Computed values

Formula  Space group  Theory  Remark  Result
TiMn2O6  P-31m  PET-OMat-S (machine-learned potential)  not the ground state  elastic stiffness constant C44 141.2 GPa; VRH Poisson's ratio 0.254; v_L (polycrystal) 8.814 km s⁻¹; polycrystalline shear wave velocity 5.059 km s⁻¹; elastic Debye temperature θ_D 779.9 K
rhombohedral Bi2 K2 Li1 Rb3  No. 166  MACE-MPA-0 (machine-learned potential)  -  elastic stiffness constant C44 2.96 GPa; VRH Poisson's ratio 0.320